Simulation summary

r2SCAN+rVV10 shifted to the HSE06 gap predicts that AgBSe2 in C2/m, No. 12 has a computed onset above band gap of 0.80 eV, an onset of direct absorption at 10 per μm of 3.19 eV, a direct absorption at 589 nm of 0.020 per μm and an efficiency of an ideal solar cell 0.5 μm thick by direct absorption of 9.3 %.
r2SCAN shifted to the HSE06 gap with spin–orbit coupling predicts that BiS3Sc in P21/m, No. 11 has a computed onset above band gap of 0.32 eV, an onset of direct absorption at 10 per μm of 2.61 eV, a direct absorption at 589 nm of 8.9 per μm and an efficiency of an ideal solar cell 0.5 μm thick by direct absorption of 20.6 %.
r2SCAN shifted to the HSE06 gap predicts that Rb2CeUN4 in P2/m has a computed onset above band gap of 0.59 eV, an onset of direct absorption at 10 per μm of 3.31 eV, a direct absorption at 589 nm of 0.00 per μm and an efficiency of an ideal solar cell 0.5 μm thick by direct absorption of 3.1 %.
r2SCAN+rVV10 shifted to the HSE06 gap predicts that Br6CdInPu in P-31c, No. 163 has a computed onset above band gap of 0.17 eV, an onset of direct absorption at 10 per μm of 4.59 eV, a direct absorption at 589 nm of 0.00 per μm and an efficiency of an ideal solar cell 0.5 μm thick by direct absorption of 6.3 %.
r2SCAN+U+rVV10 shifted to the HSE06 gap gives Br8Fe2Mn in C2/m, No. 12 a computed onset above band gap of 0.03 eV, an onset of direct absorption at 10 per μm of 2.86 eV, a direct absorption at 589 nm of 0.00 per μm and an efficiency of an ideal solar cell 0.5 μm thick by direct absorption of 10.5 %.
r2SCAN shifted to the HSE06 gap with spin–orbit coupling predicts that Na2MgHfTe4 in P2/m has a computed onset above band gap of 0.03 eV, an onset of direct absorption at 10 per μm of 2.08 eV, a direct absorption at 589 nm of 11 per μm and an efficiency of an ideal solar cell 0.5 μm thick by direct absorption of 18.1 %.
r2SCAN+rVV10 shifted to the HSE06 gap gives Ba3Hf2S7 in Cmmm, No. 65 a computed onset above band gap of 0.89 eV, an onset of direct absorption at 10 per μm of 2.62 eV, a direct absorption at 589 nm of 0.70 per μm and an efficiency of an ideal solar cell 0.5 μm thick by direct absorption of 15.3 %.
r2SCAN shifted to the HSE06 gap predicts that AgVO3 in P21/m has a computed onset above band gap of 0.47 eV, an onset of direct absorption at 10 per μm of 3.43 eV, a direct absorption at 589 nm of 0.00 per μm and an efficiency of an ideal solar cell 0.5 μm thick by direct absorption of 3.9 %.
r2SCAN shifted to the HSE06 gap gives AgF6Na2Pd in P1, No. 1 a computed onset above band gap of 0.27 eV, an onset of direct absorption at 10 per μm of 1.97 eV, a direct absorption at 589 nm of 16 per μm and an efficiency of an ideal solar cell 0.5 μm thick by direct absorption of 20.8 %.
r2SCAN shifted to the HSE06 gap gives Hf2NiPdSn2 in Pm, No. 6 a computed onset above band gap of 0.95 eV, an onset of direct absorption at 10 per μm of 1.57 eV, a direct absorption at 589 nm of 45 per μm and an efficiency of an ideal solar cell 0.5 μm thick by direct absorption of 2.5 %.
r2SCAN+rVV10 shifted to the HSE06 gap predicts that Cs5O2PtSe in P4/mmm, No. 123 has a computed onset above band gap of 1.11 eV, an onset of direct absorption at 10 per μm of 2.63 eV, a direct absorption at 589 nm of 0.023 per μm and an efficiency of an ideal solar cell 0.5 μm thick by direct absorption of 5.2 %.
r2SCAN+rVV10 shifted to the HSE06 gap gives K2NpTe4Y in P2/m, No. 10 a computed onset above band gap of 0.23 eV, an onset of direct absorption at 10 per μm of 2.54 eV, a direct absorption at 589 nm of 2.1 per μm and an efficiency of an ideal solar cell 0.5 μm thick by direct absorption of 21.1 %.
r2SCAN shifted to the HSE06 gap gives CmTeF in P4/nmm, No. 129 a computed onset above band gap of 0.40 eV, an onset of direct absorption at 10 per μm of 2.23 eV, a direct absorption at 589 nm of 8.2 per μm and an efficiency of an ideal solar cell 0.5 μm thick by direct absorption of 23.4 %.
r2SCAN+U shifted to the HSE06 gap gives CrF5In2 in P-1, No. 2 a computed onset above band gap of 0.23 eV, an onset of direct absorption at 10 per μm of 3.02 eV, a direct absorption at 589 nm of 0.84 per μm and an efficiency of an ideal solar cell 0.5 μm thick by direct absorption of 18.7 %.
r2SCAN shifted to the HSE06 gap predicts that h-tungstia in P6/mmm, No. 191 has a computed onset above band gap of 1.10 eV, an onset of direct absorption at 10 per μm of 2.91 eV, a direct absorption at 589 nm of 0.00 per μm and an efficiency of an ideal solar cell 0.5 μm thick by direct absorption of 4.5 %.
r2SCAN+rVV10 shifted to the HSE06 gap gives Sb4Sr5 in Cmce, No. 64 a computed onset above band gap of 0.43 eV, an onset of direct absorption at 10 per μm of 2.32 eV, a direct absorption at 589 nm of 5.4 per μm and an efficiency of an ideal solar cell 0.5 μm thick by direct absorption of 12.8 %.